Task: estimate the r²SCAN+rVV10 result for an O atom (in OH; bonded to H, and to Si of the surface; donating an H bond to O; one of 2 alike) of reacted H2O2 (split into 2 × OH (on Si)) on H–Si(110) (one Si–H bond per top-layer atom) (adsorption density 0.80 nm⁻²) (remark: other products may be lower).
Answer: bond length O-H 0.97 Å, bond length O-Si (to the surface) 1.66 Å, hydrogen-bond length from H to its acceptor (donated to O) 1.85 Å and height above the adsorbate-free surface's top heavy atom -0.6 Å

Q: What does r²SCAN+rVV10 give for a surface O atom (bonded to H and Si, and to Fe of the adsorbate; level with the adsorbate-free surface's top heavy atom) beside the adsorbed product of the step O-Fe(C5H5)* + HCOOH → O-Fe(O2CH)* + CpH (earlier: FeCp2 binds at O-H and loses Cp as CpH) on silanol-terminated SiO2 (α-cristobalite, (101) face) with 4.9 single ≡Si–OH sites per nm² (adsorption density 0.61 nm⁻²) (remark: the product may have lower forms)?
A: The bond length O-H is 0.97 Å, the bond length O-Si is 1.67 Å and the bond length O-Fe (to the adsorbate) is 2.13 Å.

Q: What does r²SCAN+rVV10 give for a surface O atom (bonded to H and 2 Hf, and to Zr of the adsorbate; 1.1 Å below the adsorbate-free surface's top heavy atom) beside the adsorbed product of the step O-H* + Zr(NMe2)4 → O-Zr(NMe2)3* + HNMe2 on a-HfO2 with OH coverage of 6.7 nm⁻² (adsorption density 0.84 nm⁻²) (remark: one small patch, and a learned potential made the glass; the product may have lower forms)?
A: The bond length O-H is 0.96 Å, the shortest bond length O-Hf is 2.18 Å, the longest bond length O-Hf is 2.30 Å and the bond length O-Zr (to the adsorbate) is 2.49 Å.

Task: estimate the r²SCAN+rVV10 result for a surface O atom (bonded to H and 2 La, and to Al of the adsorbate; donating an H bond to O; 0.1 Å above the adsorbate-free surface's top heavy atom) beside the adsorbed product of the step O-H* + AlMe2(OiPr) → O-AlMe(OiPr)* + CH4 on hydroxyl-covered hexagonal La2O3(0001) bearing 10.0 OH groups per square nanometer (adsorption density 0.83 nm⁻²) (remark: one of several forms of this termination; the surface is metastable, as it has a lower form; the product may have lower forms).
Answer: bond length O-H 0.98 Å, shortest bond length O-La 2.59 Å, longest bond length O-La 2.75 Å, bond length O-Al (to the adsorbate) 1.80 Å and hydrogen-bond length from H to its acceptor (donated to O) 1.84 Å

Task: estimate the r²SCAN+rVV10 result for an O atom (in C2H7OSn; bonded to H and Sn; accepting an H bond from O, donating an H bond to O) of the adsorbed product of the step O-SnMe3* + H2O → O-SnMe2(OH)* + CH4 (earlier: SnMe4 binds at O-H and loses Me as CH4) on a-InGaZnO4 with OH coverage of 6.9 nm⁻² (adsorption density 0.86 nm⁻²) (remark: one small patch, and a learned potential made the glass; the surface is metastable, as it has a lower form; the product may have lower forms).
Answer: bond length O-H 0.98 Å, bond length O-Sn 1.98 Å, hydrogen-bond length from H to its acceptor (accepted from O) 1.84 Å, hydrogen-bond length from H to its acceptor (donated to O) 1.84 Å and height above the adsorbate-free surface's top heavy atom 0.2 Å